When the Mo_Sn defect in rutile tin dioxide (lowest-energy configuration for each charge state) is calculated with DD-r2SCAN (remark: not checked against measurements), the transition level above valence band (+2/+1) is 1.61 eV, the pressure coefficient of the transition level's height above the valence band (+2/+1) is 1 meV/GPa and the pressure coefficient of the transition level's depth below the conduction band (+2/+1) is 53 meV/GPa.

When an O atom (bonded to 3 In; to 2 In and 2 Zn without the defect; 1.76 Å from the defect) at an O vacancy with two H 4.3 Å away (charge 0; as two H on metals; the missing O was bonded to 4 In; the metals nearest to the vacant site are In at 2.2 Å, In at 2.7 Å, In at 2.7 Å, In at 2.9 Å and Zn at 3.0 Å) in amorphous In-Zn oxide (In:Zn = 1:2) is calculated with LAK on r2SCAN geometries (remark: such values missed their lab check; a learned potential made the glass; includes a lasting rearrangement of the glass), the quadrupole coupling C_Q of ¹⁷O is 4.13 MHz.